Computed values

Crystal, Symmetry, Case, Theory, Remark, Result
ZnIn4P4S, #160, p-type carriers, r²SCAN + spin-orbit coupling, "The undoped crystal's own electrons and holes change the coefficient by 10 μV/K or more up to 10¹⁸ per cm³ at 900 K, and the second set's often at heavier doping and lower temperature too. Those values hang on the gap, and on giving electrons and holes the same relaxation time. r2SCAN usually makes a gap too narrow. HSE06 gives these bands a gap of 1.36 eV", S at carrier concentration 1e+18 cm⁻³ and T = 900 K 606 μV K⁻¹; S at carrier concentration 1e+19 cm⁻³ and T = 900 K 426 μV K⁻¹; S at carrier concentration 1e+20 cm⁻³ and T = 900 K 232 μV K⁻¹; S at carrier concentration 1e+21 cm⁻³ and T = 900 K 85 μV K⁻¹
AgCuZnSnTe4, #82, n-type carriers, r²SCAN + spin-orbit coupling, "The undoped crystal's own electrons and holes change the coefficient by 10 μV/K or more up to 10¹⁹ per cm³ at 300 K, up to 10²⁰ at 600 K and up to 10²⁰ at 900 K, and the second set's often at heavier doping and lower temperature too. Those values hang on the overlap, and on giving electrons and holes the same relaxation time. r2SCAN can close a real gap. HSE06 gives these bands a gap of 0.24 eV", S at carrier concentration 1e+18 cm⁻³ and T = 900 K -22 μV K⁻¹; S at carrier concentration 1e+19 cm⁻³ and T = 900 K -27 μV K⁻¹; S at carrier concentration 1e+20 cm⁻³ and T = 900 K -71 μV K⁻¹; S at carrier concentration 1e+21 cm⁻³ and T = 900 K -69 μV K⁻¹
C6H4BaN2O5, #2, p-type carriers, r²SCAN + spin-orbit coupling, -, S at carrier concentration 1e+18 cm⁻³ and T = 900 K 796 μV K⁻¹; S at carrier concentration 1e+19 cm⁻³ and T = 900 K 598 μV K⁻¹; S at carrier concentration 1e+20 cm⁻³ and T = 900 K 399 μV K⁻¹; S at carrier concentration 1e+21 cm⁻³ and T = 900 K 199 μV K⁻¹
Bi2MgO4, #12, n-type carriers, HSE06 + spin-orbit coupling, -, S at carrier concentration 1e+18 cm⁻³ and T = 900 K -578 μV K⁻¹; S at carrier concentration 1e+19 cm⁻³ and T = 900 K -381 μV K⁻¹; S at carrier concentration 1e+20 cm⁻³ and T = 900 K -194 μV K⁻¹; S at carrier concentration 1e+21 cm⁻³ and T = 900 K -81 μV K⁻¹
coesite (SiO2), C2/c, electrons, r²SCAN + spin-orbit coupling, -, S at carrier concentration 1e+18 cm⁻³ and T = 900 K -541 μV K⁻¹; S at carrier concentration 1e+19 cm⁻³ and T = 900 K -344 μV K⁻¹; S at carrier concentration 1e+20 cm⁻³ and T = 900 K -161 μV K⁻¹
cuspidine-type La4Ga2O9, -, p-type carriers, r²SCAN + spin-orbit coupling, "The holes are so heavy that they may hop rather than move in bands, which the calculation assumes", S at carrier concentration 1e+18 cm⁻³ and T = 900 K 854 μV K⁻¹; S at carrier concentration 1e+19 cm⁻³ and T = 900 K 655 μV K⁻¹; S at carrier concentration 1e+20 cm⁻³ and T = 900 K 457 μV K⁻¹; S at carrier concentration 1e+21 cm⁻³ and T = 900 K 258 μV K⁻¹
chalcopyrite LiInTe2, -, p-type carriers, HSE06 + spin-orbit coupling, -, S at carrier concentration 1e+18 cm⁻³ and T = 900 K 648 μV K⁻¹; S at carrier concentration 1e+19 cm⁻³ and T = 900 K 450 μV K⁻¹; S at carrier concentration 1e+20 cm⁻³ and T = 900 K 259 μV K⁻¹; S at carrier concentration 1e+21 cm⁻³ and T = 900 K 103 μV K⁻¹
Ba3CaO4, Amm2, holes, r²SCAN + spin-orbit coupling, -, S at carrier concentration 1e+18 cm⁻³ and T = 900 K 811 μV K⁻¹; S at carrier concentration 1e+19 cm⁻³ and T = 900 K 613 μV K⁻¹; S at carrier concentration 1e+20 cm⁻³ and T = 900 K 415 μV K⁻¹; S at carrier concentration 1e+21 cm⁻³ and T = 900 K 226 μV K⁻¹
Sr4Hf3ZrO12, #2, n-type carriers, HSE06 + spin-orbit coupling, -, S at carrier concentration 1e+18 cm⁻³ and T = 900 K -690 μV K⁻¹; S at carrier concentration 1e+19 cm⁻³ and T = 900 K -492 μV K⁻¹; S at carrier concentration 1e+20 cm⁻³ and T = 900 K -301 μV K⁻¹; S at carrier concentration 1e+21 cm⁻³ and T = 900 K -136 μV K⁻¹
LaV3O9, #11, p-type carriers, r²SCAN + spin-orbit coupling, "The holes are so heavy that they may hop rather than move in bands, which the calculation assumes", S at carrier concentration 1e+18 cm⁻³ and T = 900 K 822 μV K⁻¹; S at carrier concentration 1e+19 cm⁻³ and T = 900 K 624 μV K⁻¹; S at carrier concentration 1e+20 cm⁻³ and T = 900 K 425 μV K⁻¹; S at carrier concentration 1e+21 cm⁻³ and T = 900 K 225 μV K⁻¹
orthorhombic Sr2Ge, -, p-type carriers, r²SCAN + spin-orbit coupling, "The undoped crystal's own electrons and holes change the coefficient by 10 μV/K or more up to 10¹⁸ per cm³ at 600 K and up to 10¹⁹ at 900 K, and the second set's often at heavier doping and lower temperature too. Those values, of which some even have their sign reversed, hang on the gap, and on giving electrons and holes the same relaxation time. r2SCAN usually makes a gap too narrow. HSE06 gives these bands a gap of 0.82 eV", S at carrier concentration 1e+18 cm⁻³ and T = 900 K -179 μV K⁻¹; S at carrier concentration 1e+19 cm⁻³ and T = 900 K 376 μV K⁻¹; S at carrier concentration 1e+20 cm⁻³ and T = 900 K 320 μV K⁻¹; S at carrier concentration 1e+21 cm⁻³ and T = 900 K 145 μV K⁻¹
Ba3CaGe2O8, P-3m1, electrons, HSE06 + spin-orbit coupling, -, S at carrier concentration 1e+18 cm⁻³ and T = 900 K -519 μV K⁻¹; S at carrier concentration 1e+19 cm⁻³ and T = 900 K -323 μV K⁻¹; S at carrier concentration 1e+20 cm⁻³ and T = 900 K -145 μV K⁻¹